## β-Ga2O3, substitutional Cl on the O site adjacent to substitutional Fe on the Ga site, charge +1, spin 5/2, on the O site with 3 Ga at a mean 1.91 Å and the Ga site with 6 O at a mean 2.00 Å, about C1 symmetry, nucleus: Fe with 5 O at 1.93 to 2.13 Å and 1 Cl at 2.40 Å, part of the defect and with the most spin
DFT-HSE06 results
remark: transition-metal guests' couplings missed their lab check; the orbital term is left out, and may be large
⁵⁷Fe hyperfine principal value of smallest magnitude: -20.2 MHz
principal component of the ⁵⁷Fe hyperfine tensor (second largest in magnitude): -20.4 MHz
principal ⁵⁷Fe hyperfine coupling constant of largest magnitude: -20.5 MHz
core polarisation contribution to the ⁵⁷Fe Fermi contact coupling: -29.6 MHz